Simulation summary

Crystal & Symmetry & System & Theory & ΔHf [eV per atom] \\
\hline
BaSr₅O₆ & No. 12 & - & r2SCAN & -2.92 \\
IrAg₂Zn₃ & No. 65 & - & r2SCAN & -0.11 \\
NiWₓMo₁₋ₓO₄ (x = 0.375) & No. 13 & substitutionally disordered alloy & r2SCAN+U & -1.82 \\
MnₓHf₁₋ₓCoGe (x = 0.5) & No. 62 & substitutionally disordered alloy & r2SCAN & -0.40 \\
Ca₄Ti₄O₁₁ & No. 1 & - & r2SCAN & -3.30 \\
AgAu₂GeS₄ & No. 23 & - & r2SCAN+rVV10 & -0.12 \\
Li2PdCl5 & Cmcm & - & r2SCAN+rVV10 & -1.37 \\
LiYbAlF6 & P-31c & - & r2SCAN & -3.78 \\